| Crystal | Case | Method | Remark | Intrinsic coercive field from the maximum slope of the switching path, forward [MV/cm] | Intrinsic coercive field from the maximum slope of the switching path, backward [MV/cm] |
|---|---|---|---|---|---|
| calcium- and niobium-codoped wurtzite GaN, with 8.33% and 4.17% of cation sites occupied, respectively | no applied stress, one quasirandom Ga₄₂Ca₄Nb₂N₄₈ supercell, single-domain homogeneous reversal by way of the h-BN-type structure | DFT (r2SCAN) | the same calculation in r2SCAN+rVV10 missed its lab check; real films switch at far lower fields | 33.0 | 33.7 |
| HfO₂ (polar orthorhombic, No. 29) doped with Y and Nb on 6.25% and 6.25% of the cation sites respectively | uniform cation-plane-crossing switching path through Pbcm (oxygen crosses), (001) film, ε_biax = +2%, one quasirandom Hf₂₈Y₂Nb₂O₆₄ cell | DFT (r2SCAN) | the same calculation in r2SCAN+rVV10 missed its lab check; real films switch at far lower fields | 17.6 | 17.5 |